DFT results

Q: What does DD-r2SCAN give for Li on a lattice site in carbon (space group Fd-3m) (net spin 3 μB at charge 0 and 2 μB at charge -1) (remark: the spin is unsure; such values missed their lab check)?
A: The vertical transition energy for radiative electron capture, initial charge state 0 is 2.81 eV, the E_opt (vertical), electron photoionization to the conduction band from charge -1 is 3.25 eV, the vertical emission energy for radiative capture of a hole by the defect in charge state -1 is 2.33 eV and the vertical optical transition energy for hole ionization at q = 0 is 2.78 eV.

Q: What does ωB97M-V/C-PCM//B3LYP-D4 give for the aqueous reaction of water with the GeO2 model cluster Ge(OH)3-OGe(OH)3 that breaks the Ge–O bond (6 further explicit waters, in pure water, associative path) (remark: this method missed its lab check)?
A: The reactant-complex free energy at 25 °C, referenced to the free reactants is 5.3 kJ/mol, the relative Gibbs energy of TS1 (Ge-O formation, 25 °C, separated reactants taken as zero) is 14.9 kJ/mol, the relative Gibbs energy of intermediate 1 (adduct, 25 °C, separated reactants = 0) is 14.1 kJ/mol, the Gibbs free energy change from the separated reactants to the second intermediate, an adduct, at 25 °C is 46.9 kJ/mol, the free energy of adduct intermediate IM3 with respect to the isolated reactants at 25 °C is 24.0 kJ/mol and the G(TS4) − G(separated reactants) for Ge-O cleavage at 25 °C is 25.7 kJ/mol.

Q: What does rev-vdW-DF2 give for an ordered monolayer of the carboxylic acid C11H5F17O2 (R-COOH → RCOO* + ½ H2, R = 1H,1H,2H,2H-perfluorodecyl) on bare Nb(110) surface (3.26 molecules per nm², 1 per cell) (remark: a carboxylate has bent over, and binds through its carbon too)?
A: The no. of gauche bonds in tails is 0 per cell, the mean number of surface anchoring bonds is 6 per molecule, the average O–Nb bond length (molecule–surface) is 2.14 angstrom and the average C–Nb bond length (molecule–surface) is 2.42 angstrom.

Task: estimate the ωB97M-V//ωB97X-D3(BJ) result for the gas-phase ion-pair formation e⁻ + TeMe(OtBu) → TeMe⁻ + OtBu⁺ (rearranged) + e⁻ (remark: not checked against measurements).
Answer: thermochemical reaction threshold ΔE(0 K) 6.36 eV

Q: What does HISS give for extra O atom at an interstitial site near the amorphous HfO2/amorphous InGaZnO4 interface (0.8 Å into the amorphous HfO2 from interface 2, bonded to 1 Hf + 1 In + 1 O at charge 0, bonded to 3 Hf + 1 In at charge -2, Fermi level at the VBM of amorphous InGaZnO4, against O2 molecules) (remark: one site in one model; not converged with the cell's size; not checked against measurements)?
A: The formation energy for a defect charge of -2 is 6.11 eV.

Q: What does r2SCAN on HSE06 geometries give for substitutional Tc on the Si site in β-silicon nitride (charge +2, spin 1/2, about Cs symmetry, nucleus: Si with 4 N at 1.71 to 1.78 Å, 3.02 Å from the atom with the most spin, mean of 2 alike)?
A: The local spin population from Voronoi analysis is 0.009 electrons.

Q: What does r2SCAN ΔSCF on HSE06 geometries give for an O atom (bonded to 1 Al at 1.80 Å and 2 Hf at 2.08 to 2.24 Å; 2.4 Å from the defect's centre; 0.8 Å into the amorphous HfO2 from the interface) at interstitial H (charge -1; 0.2 Å into the amorphous HfO2 from the interface) in a stack of amorphous HfO2 on amorphous Al2O3 (remark: atoms' shifts narrowly missed their lab check; one small model of the interface; includes a wider rearrangement of the stack)?
A: The O 1s core-level shift with respect to the mean binding energy in the interior of a-HfO2 without the defect is 0.04 eV.

Task: estimate the r2SCAN ΔSCF on r2SCAN+rVV10 geometries result for a C atom (bonded to 3 H and C; one of 2 alike) of intact adsorbed InMe2(OiPr) on α-cristobalite SiO2(101) with 4.9 single silanols per nm² (coverage 0.61 per nm²) (remark: not checked against measurements; at best metastable, as a reacted form is lower).
Answer: core-level C 1s binding-energy shift (relative to C bonded to 3 H and C in gaseous InMe2(OiPr), a mean over 2 such atoms) 0.13 eV, initial-state part of the C 1s shift (relative to C bonded to 3 H and C in gaseous InMe2(OiPr), a mean over 2 such atoms) 0.75 eV and final-state (screening) part of the C 1s shift (relative to C bonded to 3 H and C in gaseous InMe2(OiPr), a mean over 2 such atoms) -0.62 eV

Q: What does HSE06+rVV10 on r2SCAN+rVV10 geometries give for single zirconium adatom on suspended monolayer InSe without defects (where it lands, in a periodic sheet of 64 atoms) (remark: the spin state depends on the k-mesh)?
A: The absolute HOMO level on the vacuum scale, atom side is -4.02 eV and the lowest unoccupied eigenvalue aligned to the electrostatic vacuum potential on the atom's side is -3.81 eV.

Task: estimate the r2SCAN ΔSCF result for an O atom (neighbours Zn at 1.92 Å (which has 4 O), Ga at 1.99 Å (5 O), Ga at 2.09 Å (6 O), In at 2.18 Å (6 O)) in a-InGaZnO (In:Ga:Zn = 1:2:1) (defect-free, quenched sample 8) (remark: not checked against measurements; a learned potential made the glass).
Answer: O 1s BE shift vs. mean O BE of the defect-free film -0.27 eV

Task: estimate the PBE0-D3(BJ)/SMD//B3LYP-D4 result for the aqueous cleavage of the Si-As bond of SiH2(OH)-AsH2 (a cluster model of arsenic-doped silicon) by HF2⁻ with NH4⁺ (3 further explicit waters, etchant at 1 mol/L, its parts already together, associative path) (remark: this method missed its lab check; in ωB97M-V/SMD it lies below a neighboring minimum, so is no barrier from that side).
Answer: Gibbs free energy ΔG at 25 °C of the second transition state, in which the Si–As bond breaks and H is transferred, referenced to infinitely separated reactants 37.1 kJ/mol

Q: What does B3LYP-D4/C-PCM give for the intermediate in the aqueous oxidation of the Si-Ge bond of SiF3-Ge(SiH3)3 (a cluster model of SiGe) by HO2⁻ (3 further explicit waters, etchant at 1 mol/L, multistep oxidation; at this point: adduct)?
A: The Si–Ge(leaving group) distance is 2.418 angstrom, the new Si–O bond length is 1.762 angstrom and the angle between the newly bound group and the leaving group at the reaction center is 84 deg.

Task: estimate the HISS result for substitutional Sn on the La site in A-lanthanum oxide (net spin 0 μB at charge +1 and 1 μB at charge 0, in a metastable form at charge 0) (remark: one charge is never the lowest (negative U)).
Answer: ΔQ (+1/0) 7.67 amu^½ Å and maximum atomic displacement between charge states +1 and 0 0.73 angstrom

Q: What does LAK on r2SCAN geometries give for an O atom (bonded to 2 Ga and 1 Zn; 2.78 Å from the defect) at an O vacancy holding two H (charge 0; as two H on metals; the missing O was bonded to 2 Ga and 1 Zn; nearest metals Zn at 1.7 Å, Ga at 2.3 Å, Ga at 2.3 Å, Zn at 3.4 Å and Ga at 3.4 Å) in amorphous Ga-Zn mixed oxide with a molar Ga-to-Zn ratio of 1:2 (remark: such values missed their lab check; a learned potential made the glass)?
A: The electric quadrupole coupling constant C_Q of the O-17 nucleus is 4.57 MHz.

Q: What does PBEsol on HSE06 geometries give for a complex of substitutional C on the B site and substitutional O on the N site in c-boron nitride (charge -1, spin 1/2, about Cs symmetry, nucleus: B with 4 N at 1.55 to 1.61 Å, 2.6 Å from the atom with the most spin, mean of 2 alike)?
A: The ¹¹B isotropic HFCC is 19.2 MHz, the ¹¹B anisotropic hyperfine constant b (A∥ = a + 2b) is 2.13 MHz, the CQ(¹¹B) is 0.41 MHz and the local spin population from Voronoi analysis is 0.018 electrons.

Q: What does rev-vdW-DF2 give for the band of the Ir-O stretch of O bonded to Ir and Mo (mixed with the Mo-Cl stretch of Cl bonded to Ir and Mo; one mode per cell) at the reacting site after the step MoO2Cl2 → MoOCl2* + O* on bare Ir(111) (1.0 nm² cell) (remark: such values missed their lab check in r2SCAN+rVV10; the product may have lower forms)?
A: The harmonic vibrational wavenumber ν̃ is 300 cm^-1.